DFT results

With r2SCAN+rVV10 with HSE06 band edges, we obtain for the MgAg(110) (Pm$\bar{3}$m)/ZnS(110) (F$\bar{4}$3m) interface (remark: this method failed a lab check: a barrier's change between two metals on one substrate) a Φ$_{Bn}$ of 1.24 eV and a Φ$_{Bp}$ of 2.16 eV.

Calculations on the Ni(100) (Fm$\bar{3}$m)/Te(10$\bar{1}$0) (P3$_1$21) interface with r2SCAN+rVV10 with HSE06 band edges (remark: this method failed a lab check: a barrier's change between two metals on one substrate) yield a Φ$_{Bn}$ of 0.223 eV and a Φ$_{Bp}$ of 0.189 eV.

With r2SCAN+rVV10 with HSE06 band edges, we obtain for the Ag(100) (Fm$\bar{3}$m)/Cs$_2$HgO$_2$(110) (I4/mmm) interface, coincidence cell 3 (remark: this method failed a lab check: a barrier's change between two metals on one substrate) a Φ$_{Bn}$ of 1.09 eV and a Φ$_{Bp}$ of 2.31 eV.

With r2SCAN+rVV10 with HSE06 band edges, we obtain for the Cr$_3$C(011) (Pnma)/LaBO$_3$(100) (Pnma) interface (remark: this method failed a lab check: a barrier's change between two metals on one substrate) a Φ$_{Bn}$ of 2.27 eV and a Φ$_{Bp}$ of 4.46 eV.

With r2SCAN+rVV10 with HSE06 band edges, we obtain for the Nb$_3$B$_4$(001) (Immm)/NaYS$_2$(0001) (R$\bar{3}$m) interface (remark: this method failed a lab check: a barrier's change between two metals on one substrate) a Φ$_{Bn}$ of 0.238 eV and a Φ$_{Bp}$ of 2.94 eV.

Calculations on the Bi$_2$Ir$_2$O$_7$(111) (Fd$\bar{3}$m)/MgBr$_2$(0001) (P$\bar{3}$m1) interface with r2SCAN+rVV10 with HSE06 band edges (remark: this method failed a lab check: a barrier's change between two metals on one substrate) yield a Φ$_{Bn}$ of 0.633 eV and a Φ$_{Bp}$ of 4.83 eV.

Calculations on the Ag(110) (Fm$\bar{3}$m)/CdAs$_2$(110) (I4$_1$22) interface with r2SCAN+rVV10 with HSE06 band edges (remark: this method failed a lab check: a barrier's change between two metals on one substrate) yield a Φ$_{Bn}$ of 0.207 eV and a Φ$_{Bp}$ of 0.702 eV.

With r2SCAN+rVV10 with HSE06 band edges, we obtain for P63/mmc Lu(10-11) on P2/c MgWO4(010) (remark: this method failed a lab check: a barrier's change between two metals on one substrate) a Φ$_{Bn}$ of 0.207 eV and a Φ$_{Bp}$ of 4.61 eV.

Calculations on Fm-3m Rh(110) on Fd-3m La2Zr2O7(110) with r2SCAN+rVV10 with HSE06 band edges (remark: this method failed a lab check: a barrier's change between two metals on one substrate) yield a Φ$_{Bn}$ of 2.28 eV and a Φ$_{Bp}$ of 3.27 eV.

With r2SCAN+rVV10 with HSE06 band edges, we obtain for the rhombohedral oxyfluoride-structured YOF(0001)/Al(111) interface a Φ$_{Bn}$ of 2.07 eV.

Calculations on the Ag(111) (Fm$\bar{3}$m)/Te$_2$O$_5$(001) (P2$_1$) interface with r2SCAN+rVV10 with HSE06 band edges (remark: this method failed a lab check: a barrier's change between two metals on one substrate) yield a Φ$_{Bn}$ of 0.375 eV and a Φ$_{Bp}$ of 2.96 eV.

Calculations on the RuAl(110) (Pm$\bar{3}$m)/ZrO$_2$(110) (Pca2$_1$) interface with r2SCAN+rVV10 with HSE06 band edges (remark: this method failed a lab check: a barrier's change between two metals on one substrate) yield a Φ$_{Bn}$ of 2.14 eV and a Φ$_{Bp}$ of 3.36 eV.

With r2SCAN+rVV10 with HSE06 band edges, we obtain for the Au(111) (Fm$\bar{3}$m)/SrZn$_2$As$_2$(10$\bar{1}$1) (P$\bar{3}$m1) interface (remark: this method failed a lab check: a barrier's change between two metals on one substrate) a Φ$_{Bn}$ of 0.807 eV and a Φ$_{Bp}$ of 0.280 eV.

With r2SCAN+rVV10 with HSE06 band edges, we obtain for Fm-3m Au(100) on P4/nmm SrTiN2(001) (remark: this method failed a lab check: a barrier's change between two metals on one substrate) a Φ$_{Bn}$ of 0.996 eV and a Φ$_{Bp}$ of 0.921 eV.

Calculations on the NiB(010) (Cmcm)/GeTe(100) (Fm$\bar{3}$m) interface with r2SCAN+rVV10 with HSE06 band edges (remark: this method failed a lab check: a barrier's change between two metals on one substrate) yield a Φ$_{Bn}$ of 0.273 eV and a Φ$_{Bp}$ of 0.00872 eV.

With r2SCAN+rVV10 with HSE06 band edges, we obtain for the TiN(100) (Fm$\bar{3}$m)/SiC$_2$N$_4$(100) (Pn$\bar{3}$m) interface (remark: this method failed a lab check: a barrier's change between two metals on one substrate) a Φ$_{Bn}$ of 2.48 eV and a Φ$_{Bp}$ of 3.09 eV.

With r2SCAN+rVV10 with HSE06 band edges, we obtain for the CoGe(100) (C2/m)/C(110) (Fd$\bar{3}$m) interface (remark: this method failed a lab check: a barrier's change between two metals on one substrate) a Φ$_{Bn}$ of 4.55 eV and a Φ$_{Bp}$ of 0.750 eV.

With r2SCAN+rVV10 with HSE06 band edges, we obtain for the Rh$_2$P(110) (Fm$\bar{3}$m)/LaAsTe(100) (Pnma) interface (remark: this method failed a lab check: a barrier's change between two metals on one substrate) a Φ$_{Bn}$ of 0.240 eV and a Φ$_{Bp}$ of 0.215 eV.

Calculations on the Al(110) (Fm$\bar{3}$m)/GeF$_2$(011) (P2$_1$2$_1$2$_1$) interface, coincidence cell 3 with r2SCAN+rVV10 with HSE06 band edges (remark: this method failed a lab check: a barrier's change between two metals on one substrate) yield a Φ$_{Bn}$ of 2.24 eV and a Φ$_{Bp}$ of 2.90 eV.

With r2SCAN+rVV10 with HSE06 band edges, we obtain for Cr(110) on Y2O3(110) (bixbyite structure) a Φ$_{Bn}$ of 1.46 eV.

With r2SCAN with HSE06 band edges, we obtain for Tm on AlGaAs$_2$(001) (remark: this method failed a lab check: a barrier's change between two contacts on one III–V crystal; this method failed a lab check: a barrier's change between two nitrides or other such compounds on Si or Ge; 4f levels left out) a Φ$_{Bn}$ of 0.364 eV and a Φ$_{Bp}$ of 1.38 eV.

With r2SCAN+rVV10 with HSE06 band edges, we obtain for the Ru(10$\bar{1}$0) (P6$_3$/mmc)/B$_2$O$_3$(01$\bar{1}$1) (P3$_1$21) interface (remark: this method failed a lab check: a barrier's change between two metals on one substrate) a Φ$_{Bn}$ of 3.31 eV and a Φ$_{Bp}$ of 5.20 eV.

Calculations on the ZrO$_2$(101) (tetragonal zirconia type)/TiAl(101) interface with r2SCAN+rVV10 with HSE06 band edges yield a Φ$_{Bn}$ of 1.33 eV.

Calculations on Fm-3m Pt(111) on P3121 AlPO4(0001) with r2SCAN+rVV10 with HSE06 band edges (remark: this method failed a lab check: a barrier's change between two metals on one substrate) yield a Φ$_{Bn}$ of 3.73 eV and a Φ$_{Bp}$ of 4.11 eV.

Calculations on Pm-3m AuZn(110) on Fm-3m SrS(100), fit 2 with r2SCAN+rVV10 with HSE06 band edges (remark: this method failed a lab check: a barrier's change between two metals on one substrate) yield a Φ$_{Bn}$ of 1.47 eV and a Φ$_{Bp}$ of 1.94 eV.

With r2SCAN+rVV10 with HSE06 band edges, we obtain for the ZrO$_2$(111) (baddeleyite type)/Au(001) interface a Φ$_{Bn}$ of 1.83 eV. Experimentally, Au on ZrO2 has a Schottky barrier for electrons of 3.5 eV (ALD film on (100) Si, internal photoemission).

Calculations on the La(0001) (P6$_3$/mmc)/CaH$_2$(011) (Pnma) interface with r2SCAN+rVV10 with HSE06 band edges (remark: this method failed a lab check: a barrier's change between two metals on one substrate) yield a Φ$_{Bn}$ of 1.03 eV and a Φ$_{Bp}$ of 3.10 eV.

With r2SCAN+rVV10 with HSE06 band edges, we obtain for Pm-3m FeNi3(110) on Pm-3m RbCaF3(110) (remark: this method failed a lab check: a barrier's change between two metals on one substrate) a Φ$_{Bn}$ of 2.24 eV and a Φ$_{Bp}$ of 6.48 eV.

With r2SCAN+rVV10 with HSE06 band edges, we obtain for the rhombohedral oxyfluoride-structured YOF(0001)/Ni(001) interface a Φ$_{Bn}$ of 2.94 eV.

With r2SCAN+rVV10 with HSE06 band edges, we obtain for R-3m Ti8C5(01-12) on Pm-3m SrTiO3(100) (remark: this method failed a lab check: a barrier's change between two metals on one substrate) a Φ$_{Bn}$ of 0.350 eV and a Φ$_{Bp}$ of 2.99 eV.

With r2SCAN+rVV10 with HSE06 band edges, we obtain for the ScSe(100) (Fm$\bar{3}$m)/ZnCO$_3$(10$\bar{1}$4) (R$\bar{3}$c) interface (remark: this method failed a lab check: a barrier's change between two metals on one substrate) a Φ$_{Bn}$ of 1.24 eV and a Φ$_{Bp}$ of 4.60 eV.

Calculations on the Sc$_5$Ge$_3$(10$\bar{1}$1) (P6$_3$/mcm)/SnS(100) (Pnma) interface with r2SCAN+rVV10 with HSE06 band edges (remark: this method failed a lab check: a barrier's change between two metals on one substrate) yield a Φ$_{Bn}$ of 0.0736 eV and a Φ$_{Bp}$ of 1.16 eV.